{"compound": "MnTe2", "space_group": "Cmce", "system": "+1.6% biaxial strain in the (001) plane", "method": "DFT (LDA)", "electronic DOS in a window of about ±0.2 eV centered on the Fermi energy [states/eV per atom]": 0.746, "near-E_F spin polarization [%]": -49.60, "largest atomic spin magnetic moment [Bohr magnetons]": 2.368, "E_strain [meV atom⁻¹]": 3.138, "average in-plane stress (tensile positive) [GPa]": 1.289, "experimental value": "unstrained MnTe2 (cubic, Pa-3): ordered moment = 5 μB (for Mn, 4.2 K)"}
{"compound": "HgZn6Te7", "space_group": "I-4m2", "method": "MACE-MPA-0 (machine-learned potential)", "remark": "without LO-TO splitting", "ω_max(Γ) [1/cm]": 178}
{"compound": "wurtzite CdS", "space_group": "P63mc, #186", "system": "+1.5% [0001]/[11-20] shear strain", "method": "DFT (r2SCAN)", "E_strain [meV atom⁻¹]": 0.261, "shear component of the stress tensor [GPa]": 0.219}
{"compound": "Cd3HgSe4", "space_group": "Pm", "system": "-3.6% biaxial strain in the (100) plane", "method": "Stillinger-Weber (force field)", "cell volume per atom [Å³/atom]": 26.4}
{"compound": "La3Ni2O7", "space_group": "I4/mmm, #139", "method": "r²SCAN+rVV10", "E_form [eV/atom]": -2.83}
{"compound": "Ru5V", "space_group": "Cmmm, #65", "method": "DFT (r2SCAN)", "cell volume per atom [Å³/atom]": 13.6}
{"compound": "LaO6Sc3", "space_group": "Imm2, #44", "system": "-0.5% isotropic strain within the (010) plane", "method": "mBJ", "remark": "doubtful", "conduction-band effective mass [m_0]": 6.75}
{"compound": "Au2BiSr2", "space_group": "Immm, #71", "method": "DFT (PBEsol)", "lowest zone-center optical phonon frequency (negative if imaginary) [1/cm]": 41.00}
{"compound": "C12H10Cl2ZnN2O4", "space_group": "P-1, #2", "method": "DFT (LDA)", "conduction-band effective mass [m_0]": 2.33}
{"compound": "FeMn4Ni4Pt", "space_group": "P4mm, #99", "method": "DFT (PBEsol)", "electronic DOS in a window of about ±0.2 eV centered on the Fermi energy [states/eV per atom]": 0.897, "near-E_F spin polarization [%]": -22.59, "VRH shear modulus G [GPa]": 53.33, "Young's modulus (Voigt–Reuss–Hill average) [GPa]": 145.0, "C11 [GPa]": 206.9, "C12 [GPa]": 187.8}
{"compound": "GeHf2Si2", "space_group": "P4/mbm, #127", "method": "DFT (r2SCAN)", "cell volume per atom [Å³/atom]": 17.1}
{"compound": "chalcopyrite-type CuN2P", "system": "under uniaxial strain of -2.4% in the [001] direction", "method": "hybrid DFT (HSE06)", "⟨ε_⊥⟩ [%]": 0.962}
{"compound": "ClO6SrTl", "space_group": "P312, #149", "method": "hybrid DFT (HSE06)", "unit cell dimension c [Å]": 5.101}
{"compound": "As3Ga2In3P2", "space_group": "Cm, #8", "method": "SevenNet-0 (machine-learned potential)", "E_form [eV/atom]": -0.27}
{"compound": "Mo4Nb2Ti3", "space_group": "P-3m1, #164", "method": "vdW-DF-cx", "computed bandgap energy [eV]": 0.00}
{"compound": "Ir2Pb", "space_group": "Pnma", "method": "hybrid DFT (HSE06)", "computed bandgap energy [eV]": 0.00}
{"compound": "Co4InSc5", "space_group": "P4/mmm, #123", "method": "DFT (LDA)", "remark": "doubtful", "E_form [eV/atom]": -0.44}
{"compound": "GePdS2Se", "space_group": "C2/m, #12", "method": "rev-vdW-DF2", "conduction-band effective mass [m_0]": 0.36}
{"compound": "FNa3O4Se", "space_group": "I4/mcm, #140", "method": "SevenNet-l3i5 (machine-learned potential)", "cell volume per atom [Å³/atom]": 13.7}
{"compound": "IrMg3Ta4", "space_group": "Pmmm, #47", "method": "SevenNet-0 (machine-learned potential)", "cell volume per atom [Å³/atom]": 17.9}
{"compound": "Ba2O6PbU", "space_group": "Fm-3m, #225", "method": "mTASK", "directional harmonic mean hole mass ⟨1/m_h*⟩⁻¹ [m_0]": 1.407}
{"compound": "TiCoNi2Ge2", "space_group": "P4mm", "system": "on the lattice of TiPdNi2Ge2", "method": "DFT (r2SCAN)", "average nearest-neighbour interatomic distance [Å]": 2.448, "mean distance d_avg of the 13 nearest atoms from the Co site [Å]": 2.878}
{"compound": "Ni5Ru4", "space_group": "I4/mmm, #139", "method": "hybrid DFT (HSE06)", "electronic DOS in a window of about ±0.2 eV centered on the Fermi energy [states/eV per atom]": 0.926}
{"compound": "ordered Ta3W0.5Mo0.5", "space_group": "Pmmm, #47", "method": "EAM (force field)", "energy relative to the I4/mmm ordering [meV atom⁻¹]": -0.523}